pristine TiN (100) facet, adsorbed product of the step Zr(NEtMe)4 → Zr(NEtMe)3* + NEtMe*, at a coverage of 0.86/nm² by r2SCAN on r2SCAN+rVV10 geometries (remark: the product may have lower forms) -> work function with the adsorbate 2.18 eV
near-interfacial O_i defect in an a-HfO2/a-Al2O3 stack, a-HfO2, 3.2 Å from interface 2, neighbours 1 Al + 1 Hf + 1 O at q = +2, 1 Al + 2 Hf at q = -2 by r2SCAN (remark: one site in one model; the glass itself may hold the carrier; the same calculation in HSE06 missed its lab check) -> transition level above valence band of amorphous HfO2 (+1/0) 0.50 eV
initial complex formed between Pt(CH3)2 and HBr in the gas phase before the oxidative-addition step that yields PtH(CH3)2Br, total electron spin 0 by r2SCAN-D4//ωB97X-D3(BJ) (remark: not checked against measurements) -> enthalpy at 298 K relative to the separated reactants -39.4 kJ/mol
one P atom on free-standing monolayer h-BN with a single B vacancy whose 3 rim atoms are replaced by O by RPBE-D3(0) on r2SCAN+rVV10 geometries (remark: barely checked against measurements) -> binding energy (at its deepest site, against the free atom, positive if bound) 0.14 eV, energy relative to an adatom on the pristine sheet (at its deepest site) 0.00 eV
CH3CH(CH3)OH* → CH3CH(CH2)OH* + H* on Ir(111) precovered with 2.9 PF3/nm², surface cell area 1.03 nm² by harmonic transition-state theory on rev-vdW-DF2 (remark: this method missed its lab check on clean surfaces' barriers; any barrier to entering the layer is left out; may be too fast, as any rise to the separated fragments isn't counted) -> log10 of the reaction probability per collision from the gas (300 °C, if the layer doesn't block it) -2.4
amorphous In-Ga-Zn-O (In:Ga:Zn = 2:1:2), In atom (neighbours O at 2.11, 2.14, 2.20, 2.23 and 2.37 Å; H at 1.92 Å; nearest metal Zn at 2.96 Å; 1.92 Å from the defect) at an O vacancy holding one H (charge -1; as H on metal; the missing O was bonded to 3 In and 1 Ga; nearest metals Ga at 1.8 Å, In at 2.2 Å, In at 2.4 Å, In at 2.5 Å and Ga at 3.4 Å) by r2SCAN (remark: not checked against measurements; a learned potential made the glass; it may ionize in a larger cell; metals trap two of the electrons, and in HSE06 such forms are almost never as stable as charge +1; without the cell's charged background, about 0.2 eV higher per unit of positive charge; with the core hole its sign may differ) -> initial-state In 1s binding-energy shift (relative to its element's mean in the defect-free film) -0.21 eV, initial-state In 1s binding-energy shift (relative to the same atom without the defect) -0.14 eV
amorphous Ga-Zn-O with Ga:Zn = 1:1, O atom (neighbours Ga at 1.88 Å (which has 4 O), Ga at 1.89 Å (4 O), Zn at 1.92 Å (4 O)), quenched, defect-free, sample ID 6, 1 eV broadening applied, energy calibrant: measured ZnO peak by r2SCAN with half a core hole (remark: such values missed their lab check; a learned potential made the glass) -> onset of the O K-edge absorption (where the cross-section reaches 0.25 Mb) 532.87 eV, centroid of the O K-edge absorption (over 528 to 548 eV) 539.23 eV, peak energy of the O K-edge absorption (1st of 3 peaks) 534.8 eV, peak energy of the O K-edge absorption (2nd of 3 peaks) 537.9 eV, peak energy of the O K-edge absorption (3rd of 3 peaks) 540.9 eV
amorphous In-Zn-O with In:Zn = 2:1, O atom (bonded to 3 In and 1 Zn; 3.71 Å from the defect) at an O vacancy holding one H (charge +1; as H on metal; the missing O was bonded to 3 In and 1 Zn; nearest metals In at 2.0 Å, Zn at 2.2 Å, In at 2.2 Å, In at 2.7 Å and Zn at 3.3 Å) by r2SCAN (remark: not checked against measurements; a learned potential made the glass; without the cell's charged background, about 0.2 eV higher per unit of positive charge; with the core hole its sign may differ) -> initial-state O 1s binding-energy shift (relative to its element's mean in the defect-free film) 0.47 eV, initial-state O 1s binding-energy shift (relative to the same atom without the defect) -0.03 eV
β-Si3N4(0001) surface with 6.0 NH2/nm² and 6.0 NH/nm², reaction N-HfCl3* + N2H4 → N-HfCl2(NHNH2)* + HCl (co-reactant's ligand exchange; following N-H* + HfCl4 → N-HfCl3* + HCl; the grafted Hf is bonded to one N and three NH2 of the surface), 1.50 nm² surface cell by transition-state theory on ωB97M-V//r2SCAN+rVV10 (remark: r2SCAN+rVV10 missed its lab check on barriers; a higher saddle may lie on the way; the products lie above the transition state; this method's largest rise lies between other states) -> log10 of the rate constant of crossing the barrier in s⁻¹ (from an intermediate, 100 °C) -5.0, log10 of the rate constant of crossing the barrier in s⁻¹ (from an intermediate, 200 °C) -1.3
single Bi adatom on clean NiSi(010) (Pnma setting with b as the shortest axis) by transition-state theory on r2SCAN+rVV10 (remark: this method missed its lab check on barriers; probably depends on the cell's size; the thin slab distorts; the surface is metastable, as it has a lower form) -> rate per path of hopping in the easiest direction (25 °C) 36000 s⁻¹, rate per path of hopping in the easiest direction (100 °C) 1.2e+06 s⁻¹, rate per path of hopping in the easiest direction (250 °C) 6.5e+07 s⁻¹, rate per path of hopping in the easiest direction (400 °C) 6e+08 s⁻¹
HfZrO4 (HZO) in Pc, nearest-neighbor H_i–Ti_Hf pair, polar orthorhombic phase, Hf and Zr in alternate (001) planes, charge -3, spin 1, about C1 symmetry, nucleus: Ti with 7 O at 2.18 to 2.42 Å, part of the defect and with the most spin by DD-PBE0 on HSE06 geometries (remark: transition-metal guests' couplings missed their lab check; much of the isotropic part may be the PAW potential's error; the orbital term is left out, and may be large) -> isotropic ⁴⁷Ti hyperfine coupling a 39.6 MHz
the gas-phase protolysis Al(CH3O)2F + CH3OH → Al(CH3O)3 + HF by collision-limit rate theory on ωB97M-V//ωB97X-D3(BJ) (remark: this method missed its lab check on rates; no saddle was found, and the real rate may be far lower) -> log10 of an upper bound on the rate constant in cm³ molecule⁻¹ s⁻¹ (100 °C, high-pressure limit) -17.4, log10 of an upper bound on the rate constant in cm³ molecule⁻¹ s⁻¹ (200 °C, high-pressure limit) -16.0, log10 of an upper bound on the rate constant in cm³ molecule⁻¹ s⁻¹ (300 °C, high-pressure limit) -15.1, log10 of an upper bound on the rate constant in cm³ molecule⁻¹ s⁻¹ (400 °C, high-pressure limit) -14.4
SiH3N(CH3)2 on Ru/Si-terminated CsCl-type RuSi(110) precovered with 14.4 Si atoms per square nanometre, surface cell area 0.97 nm² by rev-vdW-DF2 (remark: this method missed its lab check on clean surfaces; it may split as it lands; it binds differently on the clean surface) -> change in adsorption energy from the clean surface (positive if weaker) 1.43 eV
Ge_Zn near the a-HfO2/a-InGaZn4O7 interface, within non-crystalline InGaZn4O7, 1.7 Å from interface no. 1 by HISS (remark: one site in one model; shallow levels aren't counted) -> stable charge across the gap of amorphous InGaZn4O7 2 e
decomposition of CH3CH(CH3)OH* into CH3C(CH3)OH* and H* over Rh(111) with MeCp preadsorbed at 1.9 × 10¹⁴ cm⁻², surface cell area 1.57 nm² by r2SCAN+rVV10//rev-vdW-DF2 (remark: the same calculation in rev-vdW-DF2 missed its lab check on clean surfaces' barriers; the slab's lower magnetic state isn't used; it binds differently on the clean surface; the clean surface's cell may differ in width) -> energy of the transition state less that on the clean surface, both relative to the gas 0.21 eV
a-Ga2O3, O atom (neighbours Ga at 1.88 Å (which has 4 O), Ga at 1.93 Å (4 O), Ga at 1.94 Å (5 O); 2.36 Å from the defect) at an O vacancy (charge 0; the missing O was bonded to 3 Ga; nearest metals Ga at 1.5 Å, Ga at 1.6 Å, Ga at 2.1 Å, Ga at 3.2 Å and Ga at 3.4 Å) by HSE06 ΔSCF on r2SCAN geometries (remark: not checked against measurements; a learned potential made the glass) -> core-level O 1s binding-energy shift (relative to its element's mean in the defect-free film) 0.20 eV
the reaction N(CH3)2* → CH3NCH2* + H* on Al-terminated Al3Ta(110) precovered with 17.2 Al per nm², 1.4 nm² cell by r2SCAN+rVV10//rev-vdW-DF2 (remark: not checked against measurements; the surface itself rearranges) -> reaction energy (each species adsorbed separately) 0.90 eV
reaction Al(N(CH3)2)3I* → Al(N(CH3)2)2I* + N(CH3)2* on Al/Cu-terminated θ-CuAl2(101) by optB88-vdW//rev-vdW-DF2 (remark: this method puts whole depositions too far uphill) -> reaction energy (each species adsorbed separately) -0.61 eV
amorphous In-Ga-Zn oxide (In:Ga:Zn = 1:3:6), O atom (bonded to 2 Ga and 1 Zn; 2.64 Å from the defect) at an O vacancy with one H 3.7 Å away (charge -1; as H on metal; the missing O was bonded to 1 Ga and 3 Zn; the metals nearest to the vacant site are Ga at 1.3 Å, Ga at 1.7 Å, Zn at 2.3 Å, Zn at 3.3 Å and Zn at 3.4 Å) by r2SCAN (remark: such values missed their lab check; a learned potential made the glass; metals trap two of the electrons, and in HSE06 such forms are almost never as stable as charge +1) -> quadrupole coupling C_Q of ¹⁷O 5.80 MHz, field-gradient asymmetry η 0.60
free-standing (111) slab of monoclinic (P21/c) HfO2 with 6 cation layers, bare, Si_Hf doping, 1 per 49 Å² cell, dopants in the middle of the film by r2SCAN+rVV10 (remark: not checked against measurements; the k-mesh can miss a band edge) -> ionisation energy (face with the higher vacuum level) 7.16 eV, ionisation energy (face with the lower vacuum level) 6.87 eV, electron affinity (face with the higher vacuum level) 2.77 eV, electron affinity (face with the lower vacuum level) 2.48 eV, calculated band gap (counting any surface states) 4.39 eV
Fe_6 on clean GaAs(110), non-reacted adsorption configuration by rev-vdW-DF2 (remark: the same calculation in r2SCAN+rVV10 missed its lab check; a larger cell may hold a lower, longer shape; rests on an intact structure that is metastable against reacting with the surface; the flat form may be barely stable, or a saddle; its magnetic state differs between methods; the flat form isn't level) -> energy of the heaped or upright form less the flat-lying form -1.54 eV
clean (0001) surface of cobalt, surface Co atom (bonded to 9 Co, and to Cl of the adsorbate; level with the adsorbate-free surface's top heavy atom; one of 8 alike) beside reacted InCl3 (split into In (on Co) and 3 × Cl (on Co)), at a coverage of 1.19/nm² by r2SCAN ΔSCF on r2SCAN+rVV10 geometries (remark: its lab check passed, but had no case like this; other products may be lower; about the mean of a spin-split line) -> core-level Co 2p3/2 binding-energy shift (relative to the substrate's own line) -0.13 eV, initial-state part of the Co 2p3/2 shift (relative to the substrate's own line) -0.14 eV, final-state (screening) part of the Co 2p3/2 shift (relative to the substrate's own line) 0.01 eV
AlH(CH3)2 on the Al/Sc-terminated (111) surface of Al3Sc at an initial Br coverage of 8.6 atoms nm⁻², surface cell area 1.16 nm² by rev-vdW-DF2 (remark: this method missed its lab check on clean surfaces) -> adsorption energy (negative if bound) -0.80 eV
monoclinic HfO2 in P21/c, Zr on Hf's site next to interstitial N, charge +2, spin 1/2, about C1 symmetry, nucleus: Zr with 7 O at 2.07 to 2.29 Å and 1 N at 2.40 Å, part of the defect, 2.4 Å from the atom with the most spin by r2SCAN on HSE06 geometries (remark: the isotropic part is numerically unsure by about 3 MHz; the isotropic part lacks core polarization; in a test radical the isotropic part was over 25% off the all-electron value) -> isotropic ⁹¹Zr hyperfine coupling a 6.19 MHz
thermal ALD, Pt(CH3)2(cod) → NH3 → H2, Pt on Pt(111), doses: 10 Pa for 2 s then 100 Pa for 10 s then 100 Pa for 10 s, with 5 s purges, cod: 1,5-cyclooctadiene by a mean-field microkinetic model on r2SCAN+rVV10//rev-vdW-DF2 (worse than guessing on published processes) (remark: this model missed its lab check; the precursor already loosens a ligand as it lands; the model has no sink for the precursor's carbon, so any that stays limits growth; no sign that the precursor is stable) -> highest temperature of the ALD window (scanned from 50 to 400 °C) 400 °C
gaseous Cu(acac)2, name: bis(acetylacetonato)copper by G0W0@ωB97X-D3(BJ)//ωB97X-D3(BJ) (remark: not checked against measurements) -> binding energy of occupied level 37 (counted from the highest, with levels of like energy grouped) 14.8 eV, binding energy of occupied level 38 (counted from the highest, with levels of like energy grouped) 15.1 eV, binding energy of occupied level 39 (counted from the highest, with levels of like energy grouped) 15.2 eV, binding energy of occupied level 40 (counted from the highest, with levels of like energy grouped) 15.2 eV, binding energy of occupied level 41 (counted from the highest, with levels of like energy grouped) 16.0 eV, binding energy of occupied level 42 (counted from the highest, with levels of like energy grouped) 16.1 eV
hexagonal gallium nitride, nearest-neighbor F_i–Sn_Ga pair, charge +1, spin 1/2, about C1 symmetry, nucleus: Ga with 4 N at 1.94 to 1.95 Å, 1.95 Å from the atom with the most spin by HSE06 -> quadrupole coupling eQVzz/h of ⁶⁹Ga 16.8 MHz, field-gradient asymmetry η 0.67, net spin on the atom (in its Voronoi cell) -0.007 electrons, net s spin on the atom (in its PAW sphere) -0.004 electrons, net p spin on the atom (in its PAW sphere) -0.010 electrons, net d spin on the atom (in its PAW sphere) 0.004 electrons
hydrogen interstitial (H_i) in a-In-Sn-Zn-O with In:Sn:Zn = 1:1:1, q = +1, hydroxyl, d(O–Zn) = 1.95, 2.14 Å, d(O–In) = 2.12 Å, d(H···O) = 1.57 Å to the next O by r2SCAN (remark: a learned potential made the glass; this method's wavenumbers just missed their lab check) -> harmonic O-H stretch wavenumber 2731 cm-1, O-H bond length 1.015 Å, Bader charge of H 0.63 e
V_Ga + H near the interface of an amorphous HfO2 film on amorphous InGaZnO4, within non-crystalline InGaZnO4, 1.0 Å from interface no. 1 by HSE06 (remark: one site in one model) -> net spin moment (charge state +2) 0.00 μB, length of the H atom's shortest bond, to O (charge state +2) 0.961 Å, intrinsic atomic orbital (IAO) charge of the H atom (charge state +2) 0.38 e
amorphous In-Ga-Zn-O (In:Ga:Zn = 2:1:3), O atom (bonded to 3 In; 3.21 Å from the defect) at an O vacancy (charge 0; the missing O was bonded to 2 In and 2 Zn; nearest metals In at 1.6 Å, Zn at 1.8 Å, In at 2.3 Å, Zn at 2.5 Å and Zn at 3.4 Å) by r2SCAN (remark: not checked against measurements; a learned potential made the glass; with the core hole its sign may differ) -> initial-state O 1s binding-energy shift (relative to its element's mean in the defect-free film) -0.46 eV, initial-state O 1s binding-energy shift (relative to the same atom without the defect) -0.27 eV
single Rh adatom on the Mg(0001) surface by RPBE (remark: the same calculation in r2SCAN+rVV10 missed its lab check on barriers) -> hopping diffusion barrier in the easiest direction 0.199 eV
sapphire (alumina), nearest-neighbor O_i–Y_Al pair, charge +1, spin 1/2, about C1 symmetry, nucleus: Al with 6 O at 1.77 to 1.96 Å, 1.79 Å from the atom with the most spin by r2SCAN on HSE06 geometries (remark: the isotropic part lacks core polarization) -> isotropic ²⁷Al hyperfine coupling a -15.8 MHz, axial ²⁷Al hyperfine coupling b (A∥ = a + 2b) 1.17 MHz